PET-OMAD-S (machine-learned potential) run on ordered GeSe0.5Te0.5, nanosheet, isotropic in-plane strain of +0.75% finished: ΔE vs. the undeformed cell = 0.789 meV atom⁻¹, mean normal membrane stress (tension positive) = 0.391 N/m
DFT-PBEsol run on As3Al2N3P2 [Cm] finished: average volume per atom = 16.6 Å^3/atom
DFT (LDA) run on Sn3Si3N8 [C2] (remark: doubtful: it includes the strain energy of another functional's geometry) finished: E_form = -0.77 eV per atom
DFT-r2SCAN run on KGaGeO4 [I-4], under uniaxial strain of -3% in the [110] direction finished: calculated E_gap = 2.65 eV
PET-OMat-S (machine-learned potential) run on CsFeO6I [P312], at 5 GPa finished: average volume per atom = 16.2 Å^3/atom
DFT-r2SCAN run on magnesium chromium cobalt boride MgCrCo2B4 [Pmmm] finished: calculated E_gap = 0.00 eV
vdW-DF3-opt1 run on tantalum gallium carbide Ta2GaC [R-3m] finished: average volume per atom = 14.2 Å^3/atom
rVV10 run on C6H8Al2O4 [P-1] finished: unit-cell edge length a = 4.991 Å, length of lattice vector b = 5.058 Å, lattice parameter c = 8.244 Å, crystal density = 1.675 g/cc, average nearest-neighbor distance ⟨d_NN⟩ = 1.156 Å, min. H–1NN distance = 0.980 Å